DFT results

| Crystal | Symmetry | Theory | Result |
|---|---|---|---|
| Ti2(SO4)3 | P-1 | r2SCAN+U | √⟨u²⟩ per Cartesian component for Ti at 298 K 0.081 Å; √⟨u²⟩ per Cartesian component for S at 298 K 0.084 Å; √⟨u²⟩ per Cartesian component for O at 298 K 0.125 Å |
| Ba2MgSeO6 | Fm-3m | r2SCAN | √⟨u²⟩ per Cartesian component for Ba at 298 K 0.066 Å; √⟨u²⟩ per Cartesian component for Mg at 298 K 0.084 Å; √⟨u²⟩ per Cartesian component for Se at 298 K 0.053 Å; √⟨u²⟩ per Cartesian component for O at 298 K 0.076 Å |
| K2NiF4-type calcium orthosilicate | - | r2SCAN | √⟨u²⟩ per Cartesian component for Ca at 298 K 0.068 Å; √⟨u²⟩ per Cartesian component for Si at 298 K 0.053 Å; √⟨u²⟩ per Cartesian component for O at 298 K 0.071 Å |
| PbAl(OH)2F3 | P-1 | r2SCAN+rVV10 | √⟨u²⟩ per Cartesian component for Pb at 298 K 0.106 Å; √⟨u²⟩ per Cartesian component for Al at 298 K 0.094 Å; √⟨u²⟩ per Cartesian component for O at 298 K 0.102 Å; √⟨u²⟩ per Cartesian component for H at 298 K 0.152 Å; √⟨u²⟩ per Cartesian component for F at 298 K 0.124 Å |
| Li2BaSiO4 | P63cm | r2SCAN | √⟨u²⟩ per Cartesian component for Li at 298 K 0.111 Å; √⟨u²⟩ per Cartesian component for Ba at 298 K 0.111 Å; √⟨u²⟩ per Cartesian component for Si at 298 K 0.074 Å; √⟨u²⟩ per Cartesian component for O at 298 K 0.101 Å |
| ZnGaON | Pca21 | r2SCAN | √⟨u²⟩ per Cartesian component for Zn at 298 K 0.077 Å; √⟨u²⟩ per Cartesian component for Ga at 298 K 0.064 Å; √⟨u²⟩ per Cartesian component for O at 298 K 0.074 Å; √⟨u²⟩ per Cartesian component for N at 298 K 0.068 Å |
| Pd | Fm-3m | r2SCAN | √⟨u²⟩ per Cartesian component for Pd at 298 K 0.079 Å |
| Rb₂Sn₂O₃ | R3̄m | r2SCAN | √⟨u²⟩ per Cartesian component for Rb at 298 K 0.134 Å; √⟨u²⟩ per Cartesian component for Sn at 298 K 0.103 Å; √⟨u²⟩ per Cartesian component for O at 298 K 0.153 Å |
| GaOF | P4₁2₁2 | r2SCAN | √⟨u²⟩ per Cartesian component for Ga at 298 K 0.078 Å; √⟨u²⟩ per Cartesian component for O at 298 K 0.086 Å; √⟨u²⟩ per Cartesian component for F at 298 K 0.100 Å |
| K2TiF6 | P-3m1 | r2SCAN | √⟨u²⟩ per Cartesian component for K at 298 K 0.139 Å; √⟨u²⟩ per Cartesian component for Ti at 298 K 0.105 Å; √⟨u²⟩ per Cartesian component for F at 298 K 0.148 Å |
| LiGa(SeO3)2 | I-42d | r2SCAN | √⟨u²⟩ per Cartesian component for Li at 298 K 0.156 Å; √⟨u²⟩ per Cartesian component for Ga at 298 K 0.081 Å; √⟨u²⟩ per Cartesian component for Se at 298 K 0.087 Å; √⟨u²⟩ per Cartesian component for O at 298 K 0.105 Å |
| Zr₂Pd₂GaSb | I4̄2d | r2SCAN | √⟨u²⟩ per Cartesian component for Zr at 298 K 0.068 Å; √⟨u²⟩ per Cartesian component for Pd at 298 K 0.072 Å; √⟨u²⟩ per Cartesian component for Ga at 298 K 0.078 Å; √⟨u²⟩ per Cartesian component for Sb at 298 K 0.069 Å |
| Cs₃MnBr₅ | I4/mcm | r2SCAN+U+rVV10 | √⟨u²⟩ per Cartesian component for Cs at 298 K 0.174 Å; √⟨u²⟩ per Cartesian component for Mn at 298 K 0.159 Å; √⟨u²⟩ per Cartesian component for Br at 298 K 0.187 Å |
| high-temperature monoclinic bismuth orthophosphate | - | r2SCAN | √⟨u²⟩ per Cartesian component for Bi at 298 K 0.085 Å; √⟨u²⟩ per Cartesian component for P at 298 K 0.076 Å; √⟨u²⟩ per Cartesian component for O at 298 K 0.107 Å |
| Mg₂V₂O₇ (magnesium pyrovanadate) | C2/m | r2SCAN | √⟨u²⟩ per Cartesian component for Mg at 298 K 0.089 Å; √⟨u²⟩ per Cartesian component for V at 298 K 0.094 Å; √⟨u²⟩ per Cartesian component for O at 298 K 0.116 Å |
| Mg3(BO3)(OH)3 | P63/m | r2SCAN | √⟨u²⟩ per Cartesian component for Mg at 298 K 0.074 Å; √⟨u²⟩ per Cartesian component for H at 298 K 0.169 Å; √⟨u²⟩ per Cartesian component for B at 298 K 0.067 Å; √⟨u²⟩ per Cartesian component for O at 298 K 0.079 Å |
| Co₃InSnS₂ | R3̄m | r2SCAN | √⟨u²⟩ per Cartesian component for Co at 298 K 0.072 Å; √⟨u²⟩ per Cartesian component for In at 298 K 0.087 Å; √⟨u²⟩ per Cartesian component for Sn at 298 K 0.096 Å; √⟨u²⟩ per Cartesian component for S at 298 K 0.072 Å |
| CaMnP₂O₇ (calcium manganese diphosphate) | P1̄ | r2SCAN+U | √⟨u²⟩ per Cartesian component for Ca at 298 K 0.099 Å; √⟨u²⟩ per Cartesian component for Mn at 298 K 0.086 Å; √⟨u²⟩ per Cartesian component for P at 298 K 0.073 Å; √⟨u²⟩ per Cartesian component for O at 298 K 0.097 Å |
| NiSO4 | P21/m | r2SCAN+U+rVV10 | √⟨u²⟩ per Cartesian component for Ni at 298 K 0.092 Å; √⟨u²⟩ per Cartesian component for S at 298 K 0.081 Å; √⟨u²⟩ per Cartesian component for O at 298 K 0.099 Å |
| Zr₂Se | Pnnm | r2SCAN | √⟨u²⟩ per Cartesian component for Zr at 298 K 0.069 Å; √⟨u²⟩ per Cartesian component for Se at 298 K 0.070 Å |
| Ca(N₃)₂ (calcium diazide) | Fddd | r2SCAN | √⟨u²⟩ per Cartesian component for Ca at 298 K 0.096 Å; √⟨u²⟩ per Cartesian component for N at 298 K 0.119 Å |
| YMgCrS4 | Imma | r2SCAN | √⟨u²⟩ per Cartesian component for Y at 298 K 0.099 Å; √⟨u²⟩ per Cartesian component for Mg at 298 K 0.102 Å; √⟨u²⟩ per Cartesian component for Cr at 298 K 0.084 Å; √⟨u²⟩ per Cartesian component for S at 298 K 0.093 Å |
| calcite-type aluminium orthoborate | - | r2SCAN | √⟨u²⟩ per Cartesian component for Al at 298 K 0.055 Å; √⟨u²⟩ per Cartesian component for B at 298 K 0.058 Å; √⟨u²⟩ per Cartesian component for O at 298 K 0.059 Å |
| YIn(PO₄)₂ | I4̄m2 | r2SCAN | √⟨u²⟩ per Cartesian component for Y at 298 K 0.061 Å; √⟨u²⟩ per Cartesian component for In at 298 K 0.068 Å; √⟨u²⟩ per Cartesian component for P at 298 K 0.062 Å; √⟨u²⟩ per Cartesian component for O at 298 K 0.085 Å |